First-principles data

r2SCAN meta-GGA gives SrRh2O4 in Pmmn a ΔHf of -1.5 eV atom⁻¹. r2SCAN meta-GGA gives CeRh in Cmcm (remark: the magnetic order is undecided) a magnetization M of 0.0 μB/atom. r2SCAN meta-GGA gives Cu2SiS3 in Imm2 (temperature: 600, doping: 20) a two-signed Seebeck coefficient S (T = 600 K) of 48 uV/K and a hole power factor ratio, most favourable axis to randomly oriented grains of 2.16. r2SCAN meta-GGA gives Cr₃GeC in Cmcm (wavelength: 532, thickness: 10) a CIE b* of 3, a chroma C* of 3, a planar-surface αs of 47 %, a visible light transmission (VLT) at 10 nm film thickness of 22 %, a bandwidth of hyperbolic dispersion of 0.00 eV and a polarization contrast in reflectance at 532 nm of 2 points.